DFT results

With r2SCAN meta-GGA, we obtain for intermetallic SrCo₂Ga₂ [No. 139] a shortest Co–Ga bond length of 2.36 Å and a shortest Sr–Co bond length of 3.32 Å.